Calculated properties

compound	space group	system	method	result
ordered CdSiAs<sub>1.5</sub>P<sub>0.5</sub>	#5	electron carriers	HSE06+SOC	absolute Seebeck coefficient S(T = 300 K) at doping level N = 1e+18 cm⁻³ -292 μV/K; absolute Seebeck coefficient S(T = 300 K) at doping level N = 1e+19 cm⁻³ -145 μV/K; absolute Seebeck coefficient S(T = 300 K) at doping level N = 1e+20 cm⁻³ -76 μV/K; absolute Seebeck coefficient S(T = 300 K) at doping level N = 1e+21 cm⁻³ -44 μV/K
KHoMo2O8	Pbcn	-	DFT (r2SCAN)	average on-site IFC (K) 34 N/m; average on-site IFC (Ho) 211 N/m; average on-site IFC (Mo) 914 N/m; average on-site IFC (O) 257 N/m
gallium arsenate (GaAsO<sub>4</sub>)	#20	-	DFT (r2SCAN)	RMS atomic displacement (Ga, a axis, 298 K) 0.105 angstrom; Ga rms displacement from equilibrium along b, ⟨u_b²⟩^(1/2), at 298 K 0.105 angstrom; root-mean-square displacement of gallium along the c axis at 298 K 0.100 angstrom; RMS atomic displacement (As, a axis, 298 K) 0.101 angstrom; As rms displacement from equilibrium along b, ⟨u_b²⟩^(1/2), at 298 K 0.097 angstrom; root-mean-square displacement of arsenic along the c axis at 298 K 0.096 angstrom
MnFeSi	#189	-	DFT (r2SCAN)	rms vibrational amplitude of manganese along a single axis at T = 298 K 0.075 angstrom; rms vibrational amplitude of iron along a single axis at T = 298 K 0.066 angstrom; rms vibrational amplitude of silicon along a single axis at T = 298 K 0.072 angstrom